Simulation summary

Q: What does rev-vdW-DF2//r2SCAN+rVV10 give for adsorption structure of BCl3 on dehydrated a-SiO2 bearing 1.4 free OH nm⁻² and strained, surface-exposed silicon atoms (coverage 0.69 per nm², intact) (remark: the same calculation in r2SCAN+rVV10 missed its lab check; one small patch, and a learned potential made the glass; the surface is metastable, as it has a lower form; at best metastable, as a reacted form is lower in r2SCAN+rVV10)?
A: The binding energy to the surface (negative if bound) is -0.41 eV.